Computed values

* Pb2ZnF6 in I4/mmm: rVV10 hole mass (harmonic mean over directions) 1.191 m_e
* ordered Cs2Zn0.5Hg0.5Cl4 in Pm: vdW-DF-cx (remark: doubtful) hole mass (harmonic mean over directions) 1.164 m_e
* Cu2AlGaO4 in P-3m1: r2SCAN (remark: doubtful) hole mass (harmonic mean over directions) 4.037 m_e
* W3MoSe8 in P-6m2, +1% biaxial strain in the (0001) plane: GFN1-xTB (tight binding) hole mass (harmonic mean over directions) 0.781 m_e, energy relative to the unstrained cell 2.264 meV/atom, mean in-plane stress, positive in tension 1.843 GPa
* CuAuRe2O8 in I-4: PBE (remark: doubtful) hole mass (harmonic mean over directions) 3.088 m_e
* α-Ga2O3 in R-3c, +3% biaxial strain in the (0001) plane, other dimensions held: LDA hole mass (harmonic mean over directions) 1.503 m_e
* PbMgS2 in P3m1: PBEsol hole mass (harmonic mean over directions) 0.628 m_e
* ScGa2AlO6 in R3: r2SCAN hole mass (harmonic mean over directions) 1.898 m_e, shear modulus (Hill average) 101.9 GPa, Young's modulus (Hill average) 264.5 GPa, elastic constant C11 394.3 GPa, elastic constant C12 180.2 GPa
* Mn2TiMoO7 in Cm: mBJ (remark: doubtful) hole mass (harmonic mean over directions) 1.525 m_e
* K2AgSbBr6 in Fm-3m: rVV10 hole mass (harmonic mean over directions) 0.330 m_e
* Sr2PbTiO6 in P4mm: PBE+rVV10L hole mass (harmonic mean over directions) 1.504 m_e
* ordered W0.25Mo0.75S2 in Imm2, under biaxial strain of +1% in the (010) plane: r2SCAN+rVV10 hole mass (harmonic mean over directions) 0.630 m_e
* SrCdO2 in R-3m: RPBE (remark: doubtful) hole mass (harmonic mean over directions) 0.982 m_e
* Pb3SnTi2O9 in P4/mmm: PBE (remark: doubtful) hole mass (harmonic mean over directions) 0.505 m_e
* Sr2MnSnO6 in I4/m: PBEsol (remark: doubtful) hole mass (harmonic mean over directions) 2.576 m_e
* Ca3NAs in Pm-3m: LDA hole mass (harmonic mean over directions) 0.183 m_e, shear modulus (Hill average) 58.94 GPa, Young's modulus (Hill average) 138.8 GPa, elastic constant C11 166.7 GPa, elastic constant C12 24.26 GPa
* BiAlO3 in R-3c: PBE hole mass (harmonic mean over directions) 1.052 m_e
* Al3B5N8 in Cm, -2% uniaxial strain parallel to [100]: PBEsol hole mass (harmonic mean over directions) 0.751 m_e, energy relative to the unstrained cell 4.948 meV/atom, uniaxial stress, positive in tension -10.46 GPa
* Sc3InN4 in C2/m, -0.5% biaxial strain in the (001) plane: PBEsol hole mass (harmonic mean over directions) 0.412 m_e, energy relative to the unstrained cell 0.906 meV/atom, mean in-plane stress, positive in tension -2.291 GPa
* GeSc2Se2Te2 in I-4m2: r2SCAN hole mass (harmonic mean over directions) 0.218 m_e
* Zn4S3O in Cm, under biaxial strain of +2.4% in the (010) plane: PBEsol hole mass (harmonic mean over directions) 0.314 m_e, energy relative to the unstrained cell 8.810 meV/atom, mean in-plane stress, positive in tension 3.478 GPa
* Zn3SeTe2 in P3m1: PBEsol hole mass (harmonic mean over directions) 0.182 m_e
* MgZn2O3 in Imm2, under 5 GPa: r2SCAN (remark: doubtful) hole mass (harmonic mean over directions) 0.797 m_e
* BiSb3S6 in R3m: PBE+D3(BJ) (remark: doubtful: the gap is so narrow that the bands may be inverted) hole mass (harmonic mean over directions) 0.300 m_e